Q: What does LAK give for ordered LiTa0.5Nb0.5O3 (R3, rhombohedral) (ε_biax = +1.6% in the (0001) plane)?
A: The calculated E_gap is 4.08 eV.